[r2SCAN+rVV10] LiC3I in P3, no. 143: shear modulus μ = 38 GPa, E-modulus = 94 GPa
[r2SCAN] HfPdSi in Pnma: shear modulus μ = 101 GPa, E-modulus = 255 GPa
[r2SCAN] Ti2Nb4Al4C9 in R-3m: shear modulus μ = 164 GPa, E-modulus = 400 GPa
[r2SCAN] Li2WSiO6 in R3, no. 146: shear modulus μ = 140.4 GPa, E-modulus = 336 GPa
[r2SCAN] ScTi2Cu2P4 in P-3m1, no. 164, no spin: shear modulus μ = 76 GPa, E-modulus = 190 GPa
[r2SCAN] molybdenum dihydride in P63mc, no. 186: shear modulus μ = 108 GPa, E-modulus = 275 GPa
[r2SCAN] VCoOsZn in P4/nmm: shear modulus μ = 116 GPa, E-modulus = 296 GPa
[r2SCAN+rVV10] TlPrHgTe3 in Cmcm, no. 63: shear modulus μ = 11 GPa, E-modulus = 29 GPa
[r2SCAN] half-Heusler LiCdP in F-43m, no. 216: shear modulus μ = 40 GPa, E-modulus = 98 GPa
[r2SCAN] Mo2Ni3Si in P63/mmc: shear modulus μ = 144.6 GPa, E-modulus = 367 GPa
[r2SCAN] Mg2Zr2C in P-3m1, no. 164: shear modulus μ = 44 GPa, E-modulus = 110 GPa
[r2SCAN+U] CeLuPaO6 in Imm2, no. 44: shear modulus μ = 86 GPa, E-modulus = 228 GPa
[r2SCAN] TiFeBeSi in F-43m, no. 216: shear modulus μ = 98.5 GPa, E-modulus = 255 GPa
[r2SCAN] LuScNi2P2 in P-3m1, no. 164: shear modulus μ = 69 GPa, E-modulus = 178 GPa
[PBE] FeNiBeSi in P4/nmm, no. 129: shear modulus μ = 120 GPa, E-modulus = 303 GPa
[r2SCAN] LaFe4Si12 in Im-3: shear modulus μ = 67 GPa, E-modulus = 168 GPa
[r2SCAN] TaCoGe in P4/nmm, no. 129: shear modulus μ = 100 GPa, E-modulus = 260 GPa
[r2SCAN] ZrPd3Cd2 in P-3m1: shear modulus μ = 19 GPa, E-modulus = 55 GPa
[PBE] Ti2Ni4Al3 in R-3m, no. 166: shear modulus μ = 57 GPa, E-modulus = 151 GPa
[r2SCAN+U] beta-sodium manganese dioxide: shear modulus μ = 70.6 GPa, E-modulus = 173 GPa
[r2SCAN] ordered Pd3Hg0.5Zn0.5 in P4/mmm, no. 123: shear modulus μ = 40 GPa, E-modulus = 111 GPa
[r2SCAN] KCrTe2 in R-3m, no. 166: shear modulus μ = 23 GPa, E-modulus = 57 GPa
[r2SCAN] half-Heusler TaFeSb: shear modulus μ = 99 GPa, E-modulus = 253 GPa
[r2SCAN] Ti2W3C5 in P-6m2, no spin: shear modulus μ = 247 GPa, E-modulus = 599 GPa